{"formula": "N-vacancy defect near the interface between Al₂O₃ and Al₀.₂₅Ga₀.₇₅N(0001)", "case": "4.0 Å into the Al0.25Ga0.75N from interface 1, the Ga face, (0001), of Al0.25Ga0.75N against Al2O3, at a site bonded to 2 Al + 2 Ga", "xc": "r2SCAN", "remark": "one site in one model; a metastable level in HSE06; the same calculation in HSE06 missed its lab check", "transition level above valence band of Al0.25Ga0.75N (+3/+2) [eV]": 0.01, "transition level above valence band of Al0.25Ga0.75N (+2/+1) [eV]": 0.07}
{"formula": "N DB with two Al back bonds and one Ga back bond near the Si₃N₄/Al₀.₂₅Ga₀.₇₅N interfaces on the polar faces", "case": "1.0 Å into the Al0.25Ga0.75N from interface 2, the N face, (000-1), of Al0.25Ga0.75N against Si3N4", "xc": "r2SCAN", "remark": "one site in one model; the same calculation in HSE06 failed its lab check on Si and SiC", "transition level above valence band of Al0.25Ga0.75N (0/-1) [eV]": 0.96}
{"formula": "Ga dangling bond (backed by three N) with Si in place of the Ga near the interface of SiO2 on the polar faces of Al0.25Ga0.75N", "case": "0.6 Å into the Al0.25Ga0.75N from interface 1, the metal face, (0001), of Al0.25Ga0.75N against SiO2", "xc": "r2SCAN", "remark": "one site in one model; its depth differs with its charge; the same calculation in HSE06 missed its lab check", "transition level above valence band of Al0.25Ga0.75N (+2/+1) [eV]": 1.55}